DFT results

cyclo[CCHCHCHCH] adsorbed on Si-terminated ZrSi2(021) (axes c < a < b) | rev-vdW-DF2 (remark: this method missed its lab check) | formation energy relative to CH4(g) and H2(g): 5.02 eV
AlH(N(CH3)2) adsorbed at the Al/Sc-terminated (111) face of Al3Sc | r2SCAN+rVV10//rev-vdW-DF2 (remark: the same calculation in rev-vdW-DF2 missed its lab check) | E_f (vs. Al(s), CH4(g), NH3(g), H2(g)): 0.84 eV
Ru(C2H5)Cp adsorbed on Ru(10-15) | rev-vdW-DF2 (remark: this method missed its lab check) | reaction energy of formation from solid ruthenium, gaseous CH4 and gaseous H2: 4.54 eV
CH3CH(CH3)NC(CH3)(O)NCH(CH3)CH3 on the (0001) surface of cobalt | r2SCAN+rVV10//rev-vdW-DF2 (remark: the same calculation in rev-vdW-DF2 missed its lab check) | formation energy with CH4(g), NH3(g), H2O(g) and H2(g) as reference species: 6.62 eV
Ni(CH3CH(CH2)NC(CH3)NCH(CH3)CH3)/NiAl(110) (Al/Ni termination) | rev-vdW-DF2 (remark: this method missed its lab check) | E_f (vs. Ni(s), CH4(g), NH3(g), H2(g)): 6.88 eV
adsorbed SiHCl on Si-terminated TaSi2(10-12) | rev-vdW-DF2 (remark: this method missed its lab check) | formation energy referenced to gas-phase SiH4, HCl and H2: -1.67 eV
SiBr on Mo(110) with 14.3 preadsorbed Si atoms per nm², surface cell area 1.12 nm² | optB88-vdW//rev-vdW-DF2 (remark: the same calculation in rev-vdW-DF2 missed its lab check on clean surfaces) | formation energy referenced to gas-phase SiH4, HBr and H2: -1.12 eV | shift in adsorption energy vs. the clean surface (positive if weaker): 1.32 eV
CH3C(CH)O on Al/Co-terminated CoAl(110) | rev-vdW-DF2 (remark: this method missed its lab check) | formation energy referenced to gas-phase CH4, H2O and H2: 2.22 eV
SiClN(C(CH3)(NCH3))(CH3) adsorbed on Ru/Si-terminated CsCl-type RuSi(110) | rev-vdW-DF2 (remark: this method missed its lab check) | formation energy relative to CH4(g), NH3(g), SiH4(g), HCl(g) and H2(g): 1.30 eV
substitutional N at the O site in low-density amorphous InGaZnO4 (ρ = 4.75 g/cm³), O site with d(O–Ga) = 1.82 Å and d(O–In) = 2.07, 2.17 Å in the defect-free cell, ε_F at CBM, μ = ½E(N2) and ½E(O2) | DD-PBE0 (remark: a learned potential made the glass; not checked against measurements, and a related check on crystals missed; one site in one model) | defect formation energy, q = +1: 7.17 eV | defect formation energy, q = -1: 3.75 eV
O-site N in amorphous In-Zn mixed oxide ([In]:[Zn] = 1:5), on a fourfold O site with Zn (2.00, 2.11 Å) and In (2.15, 2.21 Å) neighbors in the pristine host, Fermi energy at the conduction band edge, with respect to ½N2 and ½O2 | r2SCAN (remark: a learned potential made the glass; not checked against measurements, and a related check on crystals missed; one site in one model) | defect formation energy, q = +1: 4.88 eV | defect formation energy, q = -1: 4.45 eV
interstitial F in a non-crystalline In-Ga-Zn mixed oxide (In:Ga:Zn = 1:1:4 by moles of metal), fluoride site in the -1 state, cation–F distances 2.05 Å (Zn), 2.14 Å (In), 2.18 Å (Zn), E_F at the CB edge, vs. ½F2 | HISS (remark: a learned potential made the glass; not checked against measurements; one site in one model; includes a lasting rearrangement of the glass) | defect formation energy, q = -1: -3.73 eV
N on O's site in amorphous In-Ga-Zn oxide (In:Ga:Zn = 3:1:1), mean over sites, Fermi level at the conduction band minimum, against ½N2 and ½O2 | HSE06 (remark: a learned potential made the glass; not checked against measurements, and a related check on crystals missed) | defect formation energy, q = +1: 5.16 eV | defect formation energy, q = -1: 4.16 eV
nitrogen substituting for oxygen in amorphous indium gallium zinc oxide (In:Ga:Zn = 2:3:1), site: O, original coordination: 2 Ga (1.84, 1.87 Å) + 1 In (2.07 Å), Fermi level: CBM, reference states: ½N2 and ½O2 | DD-PBE0 (remark: a learned potential made the glass; not checked against measurements, and a related check on crystals missed; one site in one model) | defect formation energy, q = +1: 6.73 eV | defect formation energy, q = -1: 3.09 eV
adsorbed CH3CC on Al-terminated Al3Ta(110) | r2SCAN+rVV10//rev-vdW-DF2 (remark: the same calculation in rev-vdW-DF2 missed its lab check) | formation energy relative to CH4(g) and H2(g): 4.14 eV
SiF2N(CH3)2/MoSi2(10-11) (hexagonal phase, Si termination) | r2SCAN+rVV10//rev-vdW-DF2 (remark: the same calculation in rev-vdW-DF2 missed its lab check) | formation energy relative to CH4(g), NH3(g), SiH4(g), HF(g) and H2(g): -2.60 eV
O vacancy near the interface of amorphous Al2O3 on the (001) surface of bixbyite In2O3, 1.9 Å into the amorphous Al2O3 from interface 2, at a site bonded to 3 Al, Fermi level at the VBM of bixbyite In2O3, against O2 molecules | r2SCAN (remark: one site in one model; a lower structure may be missing; not checked against measurements) | formation energy (q = +2): -1.19 eV
BH adsorbed on Rh(211) | rev-vdW-DF2 (remark: this method missed its lab check) | formation energy relative to BH3(g) and H2(g): -2.41 eV
H interstitial in an amorphous Ga-Zn mixed oxide (Ga:Zn = 1:2 by moles of metal), mean over 6 sites with 1 Ga + 1 Zn around the site, Fermi level at the conduction band minimum, against ½H2 | HSE06 (remark: a learned potential made the glass; not checked against measurements) | E_form at charge -1 (only hydride sites included at charge -1): 0.58 eV
atomic H adsorbed on Si-terminated CoSi2(111) precovered with 4.0 (Cp) per nm², surface cell area 1.49 nm² | optB88-vdW//rev-vdW-DF2 (remark: the same calculation in rev-vdW-DF2 missed its lab check on clean surfaces) | reaction energy of formation from gaseous H2: -0.42 eV
interstitial H near the interface of amorphous HfO2 on amorphous In3GaZn2O8, 0.1 Å into the amorphous HfO2 from interface 2, bonded to 1 O at charge +1, bonded to 1 Hf + 1 In at charge -1, Fermi level at the VBM of amorphous In3GaZn2O8, against H2 molecules | r2SCAN (remark: one site in one model; its depth differs with its charge; not checked against measurements) | formation energy (q = -1): 2.92 eV
O-site F in amorphous Ga-Zn mixed oxide ([Ga]:[Zn] = 2:1), O site, d(Ga–O) = 1.89, 1.93, 1.96 Å in the defect-free cell, E_F = E_CBM, chemical potentials from ½F2 and ½O2 | HSE06 (remark: a learned potential made the glass; not checked against measurements; one site in one model; includes a lasting rearrangement of the glass) | defect formation energy, q = -1: -0.48 eV
nitrogen substituting for oxygen in amorphous indium gallium zinc oxide (In:Ga:Zn = 5:1:3), on a fourfold O site with Zn (1.90, 2.10 Å) and In (2.11, 2.15 Å) neighbors in the pristine host, Fermi energy at the conduction band edge, with respect to ½N2 and ½O2 | DD-PBE0 (remark: a learned potential made the glass; not checked against measurements, and a related check on crystals missed; a single hole may be bound too weakly; one site in one model) | defect formation energy, q = 0: 4.74 eV
Ti(HCl)(NH)Cl3 on N/Ti-terminated TiN(100) | optB88-vdW//rev-vdW-DF2 (remark: the same calculation in rev-vdW-DF2 missed its lab check) | E_f (vs. Ti(s), HCl(g), NH3(g), H2(g)): -8.18 eV